First-principles data

Within LDA, Sr2Al2O5 (P4/mmm) (remark: doubtful) is found to have a hole mass (harmonic mean over directions) of 0.966 m_e.